GaZn2AsN4 (Pmn21) (element: N) was studied in r2SCAN, with a core hole, where its mean N 1s binding energy with a core hole equals 396.22 eV and its range of the N 1s binding energies over the sites equals 0.19 eV.